DFT results

Within HSE06-D3//r²SCAN+rVV10, Ti(OMe)4 adsorbed on amorphous SiO2 with 4.1 OH per nm² (0.69 intact molecules per nm²) (remark: the same calculation in r2SCAN+rVV10 missed its lab check; one small patch, and a learned potential made the glass; counts from the monomer, though the vapour can be largely dimers; the surface is metastable, as it has a lower form) is found to have an E_slab+ads − E_slab − E_ads,free of -1.37 eV.
Within HSE06-D3//r²SCAN+rVV10, SiH3(NiPr2) on clean amorphous InGaZnO4 (0.86 intact molecules per nm²) (remark: not checked against measurements; partly dissociated, with a bond stretched by over 18%; one small patch, and a learned potential made the glass; at best metastable, as a reacted form is lower in r2SCAN+rVV10; a bond of the surface opens) is found to have an E_slab+ads − E_slab − E_ads,free of -1.81 eV.
Within RPBE//rev-vdW-DF2, Al(CH3)2Cl adsorbed on Al-terminated γ-TiAl(110) precovered with 8.8 Cl per nm² (cell cross-section 1.37 nm^2) (remark: the same calculation in rev-vdW-DF2 missed its lab check on clean surfaces; the surface itself rearranges; the layer rearranges into a lower form than its reference; an adsorbed state may be short-lived; the search may have missed a lower arrangement of the layer; may include a further rebuilding of the surface; the layer is metastable) is found to have a chemisorption or physisorption energy (negative if bound) of 0.21 eV.
Within ωB97M-V//r²SCAN+rVV10, SiH4/AlN(10-10)-(OH,H) with one OH on every top Al and one H on every top N (1.08 intact molecules per nm²) (remark: not checked against measurements; the surface is metastable, as it has a lower form) is found to have an E_slab+ads − E_slab − E_ads,free of -0.34 eV.
Within HSE06-D3//r²SCAN+rVV10, SiMe3(NMe2) adsorbed on fluorinated rutile TiO2(110), with 5.2 terminal F and 5.2 bridging F per nm² (coverage 0.87 per nm², intact) (remark: not checked against measurements; the program warned about an electronic state; the gap nearly closes, so it's sensitive to the cell and method; depends on the slab's thickness; the surface is metastable, as it has a lower form) is found to have an E_slab+ads − E_slab − E_ads,free of -0.71 eV.
Within HSE06-D3//r²SCAN+rVV10, CoCp2 adsorbed on Si0.5Ge0.5(100)-(2×1), with one Cl on each dimer atom (coverage 0.82 per nm², intact) (remark: not checked against measurements; the program warned about an electronic state; the gap nearly closes, so it's sensitive to the cell and method; one random arrangement of the alloy) is found to have an E_slab+ads − E_slab − E_ads,free of -0.64 eV.
Within optB88-vdW//rev-vdW-DF2, PH3 on the Al/Rh-terminated (110) surface of RhAl (remark: the same calculation in rev-vdW-DF2 missed its lab check) is found to have a chemisorption or physisorption energy (negative if bound) of -1.53 eV.
Mo(CO)6 adsorption on Si(100)-2×1 with a single H on each atom of every dimer (0.85 intact molecules per nm²) was studied in CCSD(T)-corrected RPA+rSE//r²SCAN+rVV10 (remark: not checked against measurements), where its E_slab+ads − E_slab − E_ads,free equals -0.44 eV.
Within r²SCAN+rVV10//rev-vdW-DF2, Al(CH2CHCH2)(CH3)2 on the Al/Ir-terminated (110) surface of IrAl (remark: the same calculation in rev-vdW-DF2 missed its lab check; some starts fell apart, so it may be short-lived) is found to have a chemisorption or physisorption energy (negative if bound) of -3.23 eV and a formation energy referenced to solid Al and gas-phase CH4 and H2 of 1.81 eV.
Within HSE06-D3//r²SCAN+rVV10, HBr adsorbed on hydroxylated bixbyite Y2O3(111), with 3.1 bridging OH per nm² (coverage 0.52 per nm², intact) (remark: not checked against measurements; at best metastable, as a reacted form is lower in r2SCAN+rVV10) is found to have an E_slab+ads − E_slab − E_ads,free of -0.46 eV.
Within optB88-vdW//rev-vdW-DF2, H2 adsorbed on Ni-terminated δ-Ni2Si(100) (axes b < a < c) (remark: the same calculation in rev-vdW-DF2 missed its lab check) is found to have a chemisorption or physisorption energy (negative if bound) of -0.52 eV.
Within RPBE//rev-vdW-DF2, AlBr on Mo(321) (remark: the same calculation in rev-vdW-DF2 missed its lab check; some starts fell apart, so it may be short-lived) is found to have a chemisorption or physisorption energy (negative if bound) of -3.16 eV and a formation energy referenced to solid Al and gas-phase HBr and H2 of -2.85 eV.
Within rev-vdW-DF2, SiH4 on acac-precovered Ir(111) (3.1 acac/nm²) (1.61 nm² cell, acac: acetylacetonate) (remark: this method missed its lab check on clean surfaces; a pose with a barely broken bond is lower; an adsorbed state may be short-lived; it may split as it lands; the layer has a lower arrangement that the search missed; the search may have missed a lower arrangement of the layer) is found to have a chemisorption or physisorption energy (negative if bound) of -0.21 eV.
MeSH adsorbed on fluorinated α-Al2O3(0001), with 15.3 bridging F per nm² (0.73 intact molecules per nm²) was studied in r²SCAN+rVV10 (remark: not checked against measurements), where its E_slab+ads − E_slab − E_ads,free equals -0.23 eV.
adsorbed XeF2 on hydroxylated hexagonal-phase La2O3(0001) with a hydroxyl density of 10.0 OH nm⁻² (0.83 intact molecules per nm²) was studied in RPBE-D3//r²SCAN+rVV10 (remark: not checked against measurements; one of several forms of this termination; the surface is metastable, as it has a lower form; at best metastable, as a reacted form is lower in r2SCAN+rVV10), where its E_slab+ads − E_slab − E_ads,free equals -0.40 eV.
Within RPBE, nitrogen adatom on a clean copper (111) surface (1.14/nm² coverage) (remark: the same calculation in r2SCAN+rVV10 missed its lab check) is found to have an E_slab+ads − E_slab − E_ads,free of -3.46 eV and an adsorption energy per half N2 molecule consumed, free N2 as reference of 1.60 eV.